Computed values

gaseous WOCl4(AsH3)⁻, doublet, anion of: (arsine)tetrachlorooxotungsten
functional: ωB97X-D3(BJ)
smallest angle between two W–Cl bonds at the same W atom: 87 degrees
largest ∠Cl–W–Cl: 157 degrees
θ(Cl–W–O): 102 degrees

breaking of the germanium-germanium bond in Ge(GeH3)(OH)2-GeH3 (a molecular model of germanium) by the H2F3⁻ ion in water, 3 extra explicit H2O, [etchant] = 1 M, associative pathway
functional: LC-ωPBE-D3(BJ)/SMD//B3LYP-D4
remark: this method missed its lab check
relative Gibbs energy of the pre-reactive complex (25 °C, separated reactants as zero): 29.9 kJ mol⁻¹
G_rel of the 1st TS (forming Ge–F bond, 25 °C, zero at separated reactants): 56.0 kJ mol⁻¹
ΔG for forming the first intermediate, an adduct, from the separate reactants at 25 °C: 48.0 kJ mol⁻¹
free energy of the second transition state (Ge–Ge bond breaking) with respect to the isolated reactants at 25 °C: 138.8 kJ mol⁻¹
Gibbs free energy change at 25 °C from the separated reactants to the second intermediate, with the bond broken and a new group bonded to the central atom: 129.6 kJ mol⁻¹
Gibbs free energy change at 25 °C from the separated reactants to the third transition state (2 H transfers): 133.1 kJ mol⁻¹